DFT results

| Formula | Space group | System | Method | Remark | Result |
|---|---|---|---|---|---|
| MnNi7 | Fm-3m | ε_biax = -2.25% in the (001) plane | HSE06 | doubtful: the cells may be in different spin or electronic states, so their differences needn't come from the stated change | lowest optical phonon at the zone centre (negative if imaginary) 132.3 cm⁻¹ |
| RbAu3S2 | P-3m1 | - | MS1 | - | calculated smallest direct gap 2.027 eV |